r2SCAN+rVV10 predicts that a WSeS/MoxW1−xTe2 (x = 0.75) van der Waals heterostructure has an interlayer binding energy per unit area of 17.47 meV/Å^2, an interlayer spacing of 3.649 angstrom and an interface dipole energy of 0.089 eV.
r2SCAN+rVV10 predicts that a MoxW1−xS2 (x = 0.75)/MoSe2 van der Waals heterostructure has an interlayer binding energy per unit area of 17.53 meV/Å^2, an interlayer spacing of 3.446 angstrom and an interface dipole energy of 0.012 eV.